Computed values

Task: estimate the GGA-PBEsol result for TaLi7O6 in R3, No. 146 (-2.25% biaxial strain in the (11-20) plane).
Answer: static permittivity 12.1

Task: estimate the r²SCAN result for Zn2MgSe2Te in Cm, No. 8.
Answer: calculated band gap 1.00 eV

Q: What does GGA-PBEsol give for AgNa2Sb in Cmcm, No. 63 (remark: without LO-TO splitting)?
A: The top optical phonon is 210 cm⁻¹.

Q: What does GGA-PBEsol give for AuCs5SOSe in P4mm, No. 99 (remark: doubtful)?
A: The hole mass (harmonic mean over directions) is 1.897 m_e.

Task: estimate the MS0 result for ThTeF2 in Pmmn, No. 59.
Answer: volume 19.4 Å³ per atom

Task: estimate the LDA result for Fe3Cd2Si in R-3m, No. 166 (+0.8% biaxial strain in the (0001) plane).
Answer: calculated band gap 0.00 eV

Q: What does GGA-PBEsol give for A15 AlV3?
A: The volume is 13.4 Å³ per atom.

Task: estimate the PET-OMat-S (machine-learned potential) result for ZnPbCd2STe3 in Amm2, No. 38.
Answer: lowest optical phonon at the zone centre (negative if imaginary) -42.30 cm⁻¹